At the DD-PBE0 level, the O-site Cl dopant in amorphous InGaZnO (In/Ga/Zn = 1/3/2) (replacing O that had bonds to Ga (1.85 Å), In (2.06 and 2.12 Å) and Zn (2.47 Å), n-type limit (EF at CBM), ½Cl2 and ½O2 reservoirs) (remark: a learned potential made the glass; not checked against measurements; one site in one model; includes a lasting rearrangement of the glass) shows a defect formation energy, q = -1 of 2.00 eV. According to HSE06-D3(BJ)//r2SCAN+rVV10 with a CCSD(T) cluster correction, the etch step (*O)SiF3 + HBr(g) → *OH + SiBrF3(g) (HBr breaking the last Si-O back bond; once the site has reacted with 2 HF) on α-cristobalite SiO2(101) with 4.9 single silanols per nm² (1.63 nm² cell) (remark: r2SCAN+rVV10 missed its lab check on barriers; a higher saddle may lie on the way; the saddle covers only a later part of the step; the saddle covers only part of the step) has a transition-state energy relative to the adsorbed products of 0.99 eV. According to r2SCAN with semicore states, an O atom (bonded to 2 In and 2 Ga at 1.82 to 2.59 Å) in amorphous 2:2:1 indium-gallium-zinc oxide (undefected host, quenched structure no. 8) (remark: such values missed their lab check; a learned potential made the glass) has a ¹⁷O quadrupole coupling constant (C_Q) of 3.41 MHz. At the r2SCAN+rVV10 level, OH-terminated a-InGaZnO4 (rearranged) after substitution of F for 6.9 OH per nm² (surface area of 1.16 nm² per cell) (remark: one patch of a glass that a learned potential made) shows a ΔV_vac relative to the unmodified surface, referenced to the bulk-like potential in the slab interior of 1.74 eV. At the harmonic transition-state theory on rev-vdW-DF2 level, the reaction MoOCl3* → MoCl3* + O* on Si-terminated tetragonal MoSi2(112) (remark: this method missed its lab check on barriers; the saddle has no imaginary mode on a rigid slab; it probably has a faster way to split) shows a log₁₀ of the forward rate constant kf (s⁻¹) at 200 °C of 7.4, a log₁₀ of the forward rate constant kf (s⁻¹) at 300 °C of 8.4, a log₁₀ of the forward rate constant kf (s⁻¹) at 400 °C of 9.0, a log10 of the reverse rate constant in s⁻¹ at 300 °C, per site at unit coverages of -1.4 and a common logarithm of the reaction probability per molecule striking the surface from the gas at 300 °C of 0.0. According to LAK on r2SCAN geometries, an O atom (bonded to 1 Ga and 3 Zn; 2.84 Å from the defect) at an O vacancy holding one H (charge -1; as H on metal; the missing O was bonded to 2 Ga and 1 Zn; nearest metals Ga at 1.6 Å, Ga at 1.7 Å, Zn at 2.1 Å, Zn at 2.6 Å and Zn at 3.5 Å) in amorphous gallium-zinc oxide (1:2 Ga:Zn) (remark: such values missed their lab check; a learned potential made the glass; metals trap two of the electrons, and in HSE06 such forms are almost never as stable as charge +1) has a ¹⁷O quadrupole coupling constant (C_Q) of 1.73 MHz. At the ωB97M-V//r2SCAN+rVV10 level, H2 on bare beta-Ga2O3(010) (coverage 0.73 per nm², reacted: split into H (on Ga) and H (on O), 1 H-H bond opened) (remark: the surface is metastable, as it has a lower form; other products may be lower) shows a reactive chemisorption energy, gas-phase reference (negative = exothermic) of -1.11 eV. At the transition-state theory on rev-vdW-DF2//r2SCAN+rVV10 level, H2 adsorbed on amorphous MoO3 with 4.1 OH per nm² (a model of molybdenum's native oxide) (1.46 nm² cell, gas at 10 Pa) (remark: not checked against measurements; one patch of a glass that a learned potential made) shows a log10 of the equilibrium fractional coverage by the intact molecule at 250 °C, ignoring reactions of -7.9.